r2SCAN+D3(BJ) predicts that a sheet of W3MoS4Te4 has an electron affinity χ of 3.8 eV.
rev-vdW-DF2 gives the (001) facet of Ba2TaN3 [C2/c] (film thickness 13.2 Å) an electron affinity χ of 1.9 eV.
HSE06 predicts that the (11-20) facet of Ga2Al2NP3 [P3m1] (film thickness 5.5 Å) has an electron affinity χ of 4.0 eV.
HSE06 gives the (010) facet of Sr2N2Cl [C2/c] (film thickness 8.1 Å) an electron affinity χ of 1.2 eV.
r2SCAN+SOC predicts that a two-dimensional crystal of PtPdSe4 [C2/m] (number of layers: 1) has an electron affinity χ of 4.9 eV.
r²SCAN predicts that the (100) facet of KCdAs [P4/nmm] (film thickness 11.3 Å) has an electron affinity χ of 2.9 eV.
HSE06 gives the (010) surface of CdHgZnSe3 [Cm] (10.5 Å film) an electron affinity χ of 4.2 eV.
LDA predicts that the (010) facet of GaAl2As2Sb [Imm2] (film thickness 18.5 Å) has an electron affinity χ of 4.3 eV.
r2SCAN+SOC gives the (001) facet of La2WN4 [Fddd] (film thickness 16.4 Å) an electron affinity χ of 3.6 eV.
HSE06 gives the (010) facet of InBiTe [Pnma] (film thickness 6.7 Å) an electron affinity χ of 3.8 eV.
HISS predicts that the (11-20) facet of ordered In0.2Ga0.2Al0.6Sb [R3m] (film thickness 4.4 Å) has an electron affinity χ of 3.5 eV.
rVV10 gives a two-dimensional crystal of CuTeSeCl [P21/c] (thickness of 2 layers) an electron affinity χ of 4.7 eV.